LDA gives NaAg₂NbTe₄ (Fmm2, No. 42) (remark: doubtful: the gap is so narrow that the bands may be crossed or inverted) a theoretical band gap of 0.0 eV.
PBEsol predicts that V_Ge[0] (site 1 of 3) in Sn₂Ge₃Si₇ (P3m1, No. 156) (36-site supercell, all Δμ = 0 relative to the elemental phases) has a defect formation energy of 2.8 eV.
PBE+D3 predicts that Al₅In₃O₁₂ (P1, No. 1) (remark: doubtful: it includes the strain energy of another functional's geometry) has an energy of mixing from In2O3 and Al2O3 in the Pbcn structure of 16.22 meV/atom.
r2SCAN+rVV10 predicts that V_Te[0] (site 6 of 6) in SnGe₂Sb₂Te₆ (Cm, No. 8) (33-site supercell, all Δμ = 0 relative to the elemental phases) (remark: doubtful: it includes the strain energy of another functional's geometry) has a defect formation energy of 2.0 eV.
LDA gives Zn₂STe(112̄0) (P3m1, No. 156) (6.1 Å thin film) an ionization potential of 5.7 eV.
GLLB-SC gives Cd₂ZnS₂Se(010) (Imm2, No. 44) (4.1 Å thin film) a theoretical smallest direct gap of 3.349 eV.
PBEsol predicts that LiFe₆Ge₄(0001) (R3̄m, No. 166) (6.4 Å thin film) has a work function of 4.9 eV.
r2SCAN+D3(BJ) gives Sn2GeSe6 (C2/m) a theoretical smallest direct gap of 0.551 eV.